Calculated properties

1. Cu grown on Cu(111) by thermal [Cu(Me-amd)]2/O2 ALD, doses: 10 Pa for 2 s then 100 Pa for 10 s, with 5 s purges, Me-amd: N,N'-dimethylacetamidinate: a mean-field microkinetic model on RPBE//rev-vdW-DF2 (worse than guessing on published processes) (remark: this model missed its lab check; the growth of metal is probably false, as such processes give oxides; the precursor already loosens a ligand as it lands; the model has no sink for the precursor's carbon, so any that stays limits growth; saturation is unsure, as dense layers rebuild the surface; no growth of Cu, with solid Cu2O favoured; that may be false, as this functional puts deposition too far uphill) net areal density of Cu atoms added per cycle at 100 °C 0.00 atoms/nm², net areal density of Cu atoms added per cycle at 200 °C 0.00 atoms/nm², net areal density of Cu atoms added per cycle at 300 °C 0.00 atoms/nm²